DFT results

With rev-vdW-DF2//r²SCAN+rVV10, we obtain for the removal of one surface atom as CCl4(g) on initially bare diamond(100), with symmetric dimers (2×1), after adsorbing 4.0 Cl per nm² (1.01 nm² cell) (remark: not checked against measurements; an upper bound; its electronic state is in doubt; r2SCAN+rVV10's magnetism here may be an artefact) a ΔE_rem (minimum over sites found, any ligands supplied by the surface) of 10.29 eV.
With RPBE//r²SCAN+rVV10, we obtain for the removal of one surface atom as SiF2(g) on initially bare Si(111), with adatoms and rest atoms (2×2), after adsorbing 7.8 F per nm² (1.53 nm² cell) (remark: not checked against measurements; a rebuilt layer, which a real surface needn't reach; an upper bound) a ΔE_rem (minimum over sites found, any ligands supplied by the surface) of 1.52 eV.
Calculations on the removal of one surface atom as SiF3(g) on initially bare 4H-SiC(11-20), after adsorbing 22.4 F per nm² (1.07 nm² cell) with HSE06//r²SCAN+rVV10 (remark: not checked against measurements; a rebuilt layer, which a real surface needn't reach; an upper bound) yield a ΔE_rem (minimum over sites found, any ligands supplied by the surface) of 3.01 eV.
With r²SCAN+rVV10, we obtain for the removal of one surface atom as GeBr2(g) on partially Br-substituted Ge(100)-(2×1):H (one H per dimer atom, 6.3 H nm⁻² exchanged for Br) (surface area of 1.28 nm² per cell) (remark: not checked against measurements; an upper bound) a ΔE_rem (minimum over sites found, any ligands supplied by the surface) of 3.82 eV.